DFT results

olivine-type CaYGaO4 was studied in r2SCAN with spin–orbit coupling, where its spin splitting of the valence band equals 0.00 meV, its valence-band spin-splitting strength α_v equals 0.00 eV Å, its magnitude of the conduction-band spin splitting equals 0.00 meV and its spin-splitting strength α in the conduction band equals 0.00 eV Å.